1. Ho5In3 (I4/mcm): r²SCAN first-neighbor distance r(Ho–Ho) 2.99 Å, first-neighbor distance r(In–In) 2.99 Å, distance between the nearest holmium and indium atoms 3.14 Å
2. PtAl6Ge2 (P-62m): r²SCAN distance between the nearest aluminum and germanium atoms 2.54 Å, distance between the nearest platinum and aluminum atoms 2.57 Å
3. Na6Ca3P4S16 (R3m): r²SCAN distance between the nearest phosphorus and sulfur atoms 2.05 Å, distance between the nearest sodium and sulfur atoms 2.75 Å, distance between the nearest calcium and sulfur atoms 2.81 Å
4. Mn2ScZrS6 (R3): r²SCAN distance between the nearest manganese and sulfur atoms 2.48 Å, distance between the nearest zirconium and sulfur atoms 2.54 Å, distance between the nearest scandium and sulfur atoms 2.55 Å
5. Na2AgRhF8 (Cmmm): r²SCAN distance between the nearest rhodium and fluorine atoms 1.90 Å, distance between the nearest silver and fluorine atoms 2.01 Å, distance between the nearest sodium and fluorine atoms 2.22 Å
6. ReSbO2F8 (P21/c): r2SCAN+rVV10 distance between the nearest rhenium and oxygen atoms 1.66 Å, distance between the nearest rhenium and fluorine atoms 1.82 Å, distance between the nearest antimony and fluorine atoms 1.86 Å
7. Ac3PN5 (I4/mcm): r²SCAN distance between the nearest phosphorus and nitrogen atoms 1.66 Å, distance between the nearest actinium and nitrogen atoms 2.61 Å
8. BaC2O4 (P-1): r²SCAN distance between the nearest carbon and oxygen atoms 1.25 Å, distance between the nearest barium and oxygen atoms 2.73 Å